Simulation summary

HSE06 predicts that Rb₂NiBr₅(100) (space group I4mm) (11.1 Å film) has a theoretical VBM–CBM gap of 1.01 eV. r2SCAN gives La₄AuAg₂Ga (space group R3̄m) an atomic volume of 27.3 Å³ per atom.